DFT results

| formula | symmetry | case | functional | remark | result |
|---|---|---|---|---|---|
| Hf3Zr3VBi2 | P31m | - | r2SCAN+D3(BJ)-ATM+SOC | doubtful: the average over energy may be far from the value at the Fermi level itself, and can even change the other way | DOS near E_F (about ±0.4 eV) 0.757 states/eV per atom |
| Sr4MoAlO8 | Cmmm | neutral Sr vacancy (site 1 of 2), 28-atom cell | DFT (r2SCAN) | - | DOS near E_F (about ±0.4 eV) 0.000 states/eV per atom; net μ_spin per cell 0.000 μ_B |
| Sc2Zn3Si | Fmmm | neutral scandium vacancy (VSc) (next to 2 Sc, 2 Si and 10 Zn), cell size N_atoms = 36 | DFT (PBEsol) | - | DOS near E_F (about ±0.4 eV) 0.531 states/eV per atom |
| HfZrTaS6 | P312 | neutral zirconium self-interstitial (Zr_i), cell size N_atoms = 27 | OFR2 | - | DOS near E_F (about ±0.4 eV) 0.418 states/eV per atom |
| Rb3As2 | C2/c | K substituting for Rb (10-fold site), 1 in 18 | r2SCAN+SOC | - | DOS near E_F (about ±0.4 eV) 0.831 states/eV per atom |
| Ag2CuAl9 | P-3 | neutral Ag interstitial, 36-atom cell | DFT (r2SCAN) | - | DOS near E_F (about ±0.4 eV) 0.327 states/eV per atom |
| Ta3In | Pm-3n | substitutional silver impurity at the indium site (AgIn), 1 of 8 replaced | SG4 | - | DOS near E_F (about ±0.4 eV) 1.207 states/eV per atom |
| Mn2Ni9Sb | P4/mmm | substitutional tin impurity at the antimony site (SnSb), 1 of 4 replaced | BEEF-vdW | - | DOS near E_F (about ±0.4 eV) 0.913 states/eV per atom; spin polarisation near the Fermi level -0.11 %; net μ_spin per cell 39.86 μ_B; maximum site-projected spin moment 3.267 μ_B |
| Zr6FeAs2 | P31m | Si substituting for As, 1 in 6 | mBEEF | - | DOS near E_F (about ±0.4 eV) 0.922 states/eV per atom |
| TaSiC2 | Cm | P substituting for C (site 5 of 8), 1 in 24 | DFT (r2SCAN) | - | DOS near E_F (about ±0.4 eV) 0.307 states/eV per atom |
| NbW2Mo | Fm-3m | substitutional tantalum impurity at the niobium site (TaNb), with 6.25% tantalum | DFT (r2SCAN) | - | DOS near E_F (about ±0.4 eV) 0.492 states/eV per atom |
| Fe6Ga2N | P4/mmm | substitutional sulfur impurity at the nitrogen site (SN), 1 of 4 replaced | DFT (PBEsol) | - | DOS near E_F (about ±0.4 eV) 0.903 states/eV per atom; spin polarisation near the Fermi level -25.51 %; net μ_spin per cell 36.15 μ_B; maximum site-projected spin moment 2.224 μ_B |
| Ag4Al3 | P1 | - | DFT (r2SCAN) | - | DOS near E_F (about ±0.4 eV) 0.289 states/eV per atom |
| TiWN2 | P3m1 | neutral antisite titanium on the tungsten sublattice (TiW) (site 1 of 2), cell size N_atoms = 32 | HSE03 | - | DOS near E_F (about ±0.4 eV) 0.457 states/eV per atom |
| CaLa2CoO6 | R-3 | neutral antisite calcium on the lanthanum sublattice (CaLa), cell size N_atoms = 30 | DFT (r2SCAN) | doubtful: the run may have ended in a false, metastable or unconverged electronic or spin state | DOS near E_F (about ±0.4 eV) 0.314 states/eV per atom; spin polarisation near the Fermi level -99.22 %; maximum site-projected spin moment 1.240 μ_B |
| VB3 | R-3m | neutral B interstitial, 32-atom cell | HISS | - | DOS near E_F (about ±0.4 eV) 0.156 states/eV per atom |
| WMo2VTe8 | Pmm2 | - | vdW-DF-cx | - | DOS near E_F (about ±0.4 eV) 0.391 states/eV per atom; spin polarisation near the Fermi level -10.76 %; maximum site-projected spin moment 0.690 μ_B |
| perovskite CaNbO3 | - | - | mBEEF | - | DOS near E_F (about ±0.4 eV) 0.352 states/eV per atom |
| Y2AgCu4Ga3 | C222 | substitutional silicon impurity at the gallium site (SiGa) (4-fold site), 1 of 9 replaced | DFT (r2SCAN) | - | DOS near E_F (about ±0.4 eV) 0.486 states/eV per atom |
| CrRhNi2 | P4/mmm | Fe substituting for Cr, 1 in 8 | DFT (r2SCAN) | doubtful: the cells may be in different spin or electronic states, so their differences needn't come from the stated change | DOS near E_F (about ±0.4 eV) 1.119 states/eV per atom; spin polarisation near the Fermi level 27.64 %; net μ_spin per cell 23.91 μ_B; maximum site-projected spin moment 3.304 μ_B |
| Zr3AlC2 MAX phase | P6_3/mmc | substitutional germanium impurity at the carbon site (GeC), 1 of 12 replaced | hybrid DFT (HSE06) | - | DOS near E_F (about ±0.4 eV) 0.242 states/eV per atom |
| TiB2 | P-3m1 | - | vdW-DF3-opt2 | - | DOS near E_F (about ±0.4 eV) 0.139 states/eV per atom |
| Ba3Co4Ge4 | I-43m | neutral Co-on-Ge antisite, 33-atom cell | SOGGA | - | DOS near E_F (about ±0.4 eV) 0.857 states/eV per atom; spin polarisation near the Fermi level -13.63 %; net μ_spin per cell 4.205 μ_B; maximum site-projected spin moment 1.722 μ_B |
| LaAg2Zn | R-3m | neutral antisite silver on the zinc sublattice (AgZn), cell size N_atoms = 32 | HISS | - | DOS near E_F (about ±0.4 eV) 0.535 states/eV per atom |